First-principles data

TASK on r2SCAN geometries gives Re-doped In$_{2}$O$_{3}$ (Ia-3, 9.5×10²⁰ cm⁻³, 3.12% of In sites substituted) (dopants: neutral and periodic, site neighbors: 6 O, lattice: undoped r2SCAN, site symmetry: -3, SOC: off) (remark: the same calculation in HSE06 missed its lab check) a computed change in E$_{g}$ with doping (host-like valence edge to host-like conduction edge) of 0.037 eV.
LAK on r2SCAN geometries predicts that Be-substituted ZnO (P63mc, Zn-site dopant fraction 1.39%, dopant density 5.9×10²⁰ cm⁻³) (neutral dopants on a regular lattice, r2SCAN cell of the dopant-free crystal, SOC off) (remark: the same calculation in HSE06 missed its lab check) has a computed change in E$_{g}$ with doping (host-like valence edge to host-like conduction edge) of 0.030 eV.
r2SCAN meta-GGA gives Br-substituted ZnO (P63mc, O-site dopant fraction 1.39%, dopant density 5.9×10²⁰ cm⁻³) (neutral dopants on a regular lattice, r2SCAN cell of the dopant-free crystal, SOC off) (remark: the same calculation in HSE06 missed its lab check) a computed change in E$_{g}$ with doping (host-like valence edge to host-like conduction edge) of 0.008 eV.
HSE06 on r2SCAN geometries predicts that Zn2SnO4 (P4122) with F on 6.25% of the O sites (3.1×10²¹ cm⁻³) (periodic array of neutral dopants, site beside 3 Zn and 1 Sn, at the undoped r2SCAN lattice, site symmetry 1, no spin-orbit coupling) (remark: this method missed its lab check; another form is close in energy, and other methods may prefer it) has a computed change in E$_{g}$ with doping (host-like valence edge to host-like conduction edge) of -0.457 eV.
TASK on r2SCAN geometries gives BAs (F-43m) with Se on 6.25% of the As sites (2.3×10²¹ cm⁻³) (periodic array of neutral dopants, at the undoped r2SCAN lattice, no spin-orbit coupling) (remark: the same calculation in HSE06 missed its lab check) a computed change in E$_{g}$ with doping (host-like valence edge to host-like conduction edge) of -0.021 eV.
LAK on r2SCAN geometries predicts that ZnTe:Na (F-43m, N_Na = 5.6×10²⁰ cm⁻³, 3.12% of Zn sites) (non-SOC calculation, ordered array of charge-neutral dopants, undoped r2SCAN+rVV10 cell parameters) (remark: the same calculation in HSE06 missed its lab check) has a computed change in E$_{g}$ with doping (host-like valence edge to host-like conduction edge) of -0.021 eV.
TASK on r2SCAN geometries predicts that CdTe (F-43m) with Na on 1.56% of the Cd sites (2.3×10²⁰ cm⁻³) (periodic array of neutral dopants, at the undoped r2SCAN+rVV10 lattice, no spin-orbit coupling) (remark: the same calculation in HSE06 missed its lab check) has a computed change in E$_{g}$ with doping (host-like valence edge to host-like conduction edge) of 0.017 eV.
TASK on r2SCAN geometries predicts that crystalline InAlP$_{2}$ (P-4m2) with 3.4×10²⁰ cm⁻³ of Mg impurities at 3.12% In-site occupancy (chemically ordered alloy, periodic neutral impurities, r2SCAN lattice of the undoped host, spin-orbit coupling neglected) (remark: the same calculation in HSE06 missed its lab check; the band edge that is followed isn't the host's outermost in this method) has a computed change in E$_{g}$ with doping (host-like valence edge to host-like conduction edge) of 0.002 eV.
LAK on r2SCAN geometries gives crystalline InAlP$_{2}$ (P-4m2) with 6.8×10²⁰ cm⁻³ of Sn impurities at 6.25% In-site occupancy (chemically ordered alloy, periodic neutral impurities, r2SCAN lattice of the undoped host, spin-orbit coupling neglected) (remark: not checked against measurements; its carriers are neither clearly free nor bound) a computed change in E$_{g}$ with doping (host-like valence edge to host-like conduction edge) of -0.029 eV.
TASK on r2SCAN geometries predicts that GaSb:Te (F-43m, N_Te = 2.7×10²⁰ cm⁻³, 1.56% of Sb sites) (non-SOC calculation, ordered array of charge-neutral dopants, undoped r2SCAN+rVV10 cell parameters) (remark: the same calculation in HSE06 missed its lab check) has a computed change in E$_{g}$ with doping (host-like valence edge to host-like conduction edge) of -0.035 eV.
r2SCAN meta-GGA gives crystalline InAlP$_{2}$ (P-4m2) with 3.4×10²⁰ cm⁻³ of Be impurities at 3.12% Al-site occupancy (chemically ordered alloy, periodic neutral impurities, r2SCAN lattice of the undoped host, spin-orbit coupling neglected) (remark: the same calculation in HSE06 missed its lab check) a computed change in E$_{g}$ with doping (host-like valence edge to host-like conduction edge) of -0.014 eV.
HSE06 on r2SCAN geometries gives Zn$_{2}$SnO$_{4}$ (P$_{4122}$) with Ti at 3.1×10²¹ cm⁻³ on 25% of Sn sites (neutral dopants on a regular lattice, r2SCAN cell of the dopant-free crystal, SOC off) (remark: this method missed its lab check; other states lie between the host-like edges) a computed change in E$_{g}$ with doping (host-like valence edge to host-like conduction edge) of 0.311 eV.
LAK on r2SCAN geometries predicts that β-Ga2O3 (C2/m) with Re on 4.17% of the Ga sites (1.6×10²¹ cm⁻³) (periodic array of neutral dopants, site beside 6 O, at the undoped r2SCAN lattice, site symmetry m, no spin-orbit coupling) (remark: the same calculation in HSE06 missed its lab check; dopant states pin the Fermi level, so the carrier count is an estimate) has a computed change in E$_{g}$ with doping (host-like valence edge to host-like conduction edge) of 0.130 eV.
r2SCAN meta-GGA predicts that crystalline Si$_{3}$Ge (P-4m2) with 1.9×10²⁰ cm⁻³ of C impurities at 0.521% Si-site occupancy (ordered-alloy host, neutral dopant superlattice, 4 Si nearest neighbors, lattice fixed at the undoped r2SCAN value, -42m site, without SOC) (remark: the same calculation in HSE06 missed its lab check; another form is close in energy, and other methods may prefer it) has a computed change in E$_{g}$ with doping (host-like valence edge to host-like conduction edge) of -0.006 eV.
LAK on r2SCAN geometries gives BAs (F-43m) with Se on 3.12% of the As sites (1.1×10²¹ cm⁻³) (periodic array of neutral dopants, at the undoped r2SCAN lattice, no spin-orbit coupling) (remark: the same calculation in HSE06 missed its lab check) a computed change in E$_{g}$ with doping (host-like valence edge to host-like conduction edge) of -0.028 eV.
LAK on r2SCAN geometries gives crystalline germanium (Fd-3m) with 3.4×10²⁰ cm⁻³ of titanium impurities occupying 0.781% of the lattice sites (periodic dopants in charge state q = 0, undoped lattice parameters from r2SCAN, w/o SOC, CB edge taken as E$_{c}$(L)) (remark: the same calculation in HSE06 missed its lab check; other states lie between the host-like edges) a computed change in E$_{g}$ with doping (host-like valence edge to host-like conduction edge) of 0.099 eV.
LAK on r2SCAN geometries gives Zn$_{2}$SnO$_{4}$ (P$_{4122}$) doped with Ga on 3.12% of the Zn sites (7.7×10²⁰ cm⁻³) (dopants: neutral and periodic, site neighbors: 6 O, lattice: undoped r2SCAN, site symmetry: 2, SOC: off) (remark: the same calculation in HSE06 missed its lab check; another form is close in energy, and other methods may prefer it) a computed change in E$_{g}$ with doping (host-like valence edge to host-like conduction edge) of -0.048 eV.
TASK on r2SCAN geometries predicts that InN (P63mc) with Se on 1.39% of the N sites (4.5×10²⁰ cm⁻³) (periodic array of neutral dopants, at the undoped r2SCAN lattice, no spin-orbit coupling) (remark: the same calculation in HSE06 missed its lab check) has a computed change in E$_{g}$ with doping (host-like valence edge to host-like conduction edge) of 0.002 eV.
TASK on r2SCAN geometries predicts that tin-doped diamond (Fd-3m, 3.12% of C sites substituted, 5.5×10²¹ cm⁻³) (neutral dopants on a regular lattice, r2SCAN cell of the dopant-free crystal, SOC off) (remark: the same calculation in HSE06 missed its lab check; other states lie between the host-like edges) has a computed change in E$_{g}$ with doping (host-like valence edge to host-like conduction edge) of -0.760 eV.
r2SCAN meta-GGA predicts that GaSb:Sn (F-43m, N_Sn = 5.5×10²⁰ cm⁻³, 3.12% of Ga sites) (non-SOC calculation, ordered array of charge-neutral dopants, undoped r2SCAN+rVV10 cell parameters) (remark: the same calculation in HSE06 missed its lab check) has a computed change in E$_{g}$ with doping (host-like valence edge to host-like conduction edge) of -0.006 eV.
TASK on r2SCAN geometries gives AlP:Si (F-43m, N_Si = 7.6×10²⁰ cm⁻³, 3.12% of Al sites) (neutral dopants on a regular lattice, r2SCAN cell of the dopant-free crystal, SOC off) (remark: the same calculation in HSE06 missed its lab check) a computed change in E$_{g}$ with doping (host-like valence edge to host-like conduction edge) of -0.066 eV.
LAK on r2SCAN+rVV10 geometries predicts that F-doped 2H-MoS$_{2}$ (P63/mmc) with 1% of S sites substituted (3.7×10²⁰ cm⁻³) (layered bulk, q = 0 dopants in a periodic supercell, cell fixed at the host r2SCAN+rVV10 lattice, dopant site m, spin-orbit coupling not included) (remark: not checked against measurements; another form is close in energy, and other methods may prefer it; other states lie between the host-like edges) has a computed change in E$_{g}$ with doping (host-like valence edge to host-like conduction edge) of -0.004 eV.
HSE06 on r2SCAN geometries gives crystalline GaAlAs$_{2}$ (P-4m2) with 6.8×10²⁰ cm⁻³ of Cd impurities at 6.25% Ga-site occupancy (chemically ordered alloy, periodic neutral impurities, r2SCAN lattice of the undoped host, spin-orbit coupling neglected) (remark: this method missed its lab check) a computed change in E$_{g}$ with doping (host-like valence edge to host-like conduction edge) of -0.059 eV.
LAK on r2SCAN+rVV10 geometries predicts that 2H-MoTe2 (P63/mmc) with O on 2.08% of the Te sites (5.4×10²⁰ cm⁻³) (bulk layered crystal, periodic array of neutral dopants, at the undoped r2SCAN+rVV10 lattice, no spin-orbit coupling) (remark: the same calculation in HSE06 missed its lab check) has a computed change in E$_{g}$ with doping (host-like valence edge to host-like conduction edge) of -0.026 eV.
TASK on r2SCAN+rVV10 geometries predicts that HfS$_{2}$:Ta (space group P-3m1) with Ta substituting 4.17% of Hf, [Ta_Hf] = 6.2×10²⁰ cm⁻³ (no SOC, bulk layered, periodic neutral dopants at the undoped r2SCAN+rVV10 lattice constants, -3m site) (remark: not checked against measurements; another form is close in energy, and other methods may prefer it; other states lie between the host-like edges) has a computed change in E$_{g}$ with doping (host-like valence edge to host-like conduction edge) of -0.049 eV.
r2SCAN meta-GGA gives La-doped In$_{2}$O$_{3}$ (Ia-3, 4.8×10²⁰ cm⁻³, 1.56% of In sites substituted) (dopants: neutral and periodic, site neighbors: 6 O, lattice: undoped r2SCAN, site symmetry: 2, SOC: off) (remark: the same calculation in HSE06 missed its lab check; another form is close in energy, and other methods may prefer it) a computed change in E$_{g}$ with doping (host-like valence edge to host-like conduction edge) of 0.068 eV.
r2SCAN meta-GGA predicts that AlAs (F-43m) with Ge on 3.12% of the As sites (6.8×10²⁰ cm⁻³) (periodic array of neutral dopants, at the undoped r2SCAN lattice, no spin-orbit coupling) (remark: the same calculation in HSE06 missed its lab check) has a computed change in E$_{g}$ with doping (host-like valence edge to host-like conduction edge) of -0.144 eV.
TASK on r2SCAN geometries predicts that GaN (space group P63mc) doped with 1.2×10²¹ cm⁻³ Al (2.78% of the Ga sublattice) (neutral dopants on a regular lattice, r2SCAN cell of the dopant-free crystal, SOC off) (remark: the same calculation in HSE06 missed its lab check) has a computed change in E$_{g}$ with doping (host-like valence edge to host-like conduction edge) of 0.051 eV.
LAK on r2SCAN+rVV10 geometries gives Re-doped 2H-WSe$_{2}$ (P63/mmc) with 2% of W sites substituted (3.2×10²⁰ cm⁻³) (layered bulk, q = 0 dopants in a periodic supercell, cell fixed at the host r2SCAN+rVV10 lattice, dopant site mm2, spin-orbit coupling not included) (remark: not checked against measurements; another form is close in energy, and other methods may prefer it; other states lie between the host-like edges) a computed change in E$_{g}$ with doping (host-like valence edge to host-like conduction edge) of 0.014 eV.
r2SCAN on r2SCAN+rVV10 geometries gives W-doped 2H-MoTe$_{2}$ (P63/mmc) with 4.17% of Mo sites substituted (5.4×10²⁰ cm⁻³) (layered bulk, neutral dopants in a periodic supercell, undoped r2SCAN+rVV10 lattice parameters, without SOC) (remark: the same calculation in HSE06 missed its lab check) a computed change in E$_{g}$ with doping (host-like valence edge to host-like conduction edge) of 0.005 eV.
TASK on r2SCAN geometries gives 7.6×10²⁰ cm⁻³ Pb-doped SiC (polytype 3C, F-43m, C-site dopant fraction 1.56%) (neutral dopants on a regular lattice, r2SCAN cell of the dopant-free crystal, SOC off) (remark: the same calculation in HSE06 missed its lab check; other states lie between the host-like edges) a computed change in E$_{g}$ with doping (host-like valence edge to host-like conduction edge) of 0.097 eV.